DFT results

Formula	System	Method	Remark	Change in the electron barrier on polarization switching (pointing away from the electrode minus toward it) [eV]
ferroelectric Pca2_1 Hf0.5Zr0.5O2(001) film sandwiched between Mo(110) electrodes under short-circuit conditions	8 cation planes thick, ordered alloy, bcc Mo strained to fit the film, abrupt single-domain model, polarization counted from cubic fluorite, with 1/2 O removed for each outermost cation at its top interface, at the top electrode	PBEsol on r2SCAN+rVV10 geometries	the same calculation in r2SCAN+rVV10 missed its lab check; includes any change in the interface's bonding	0.46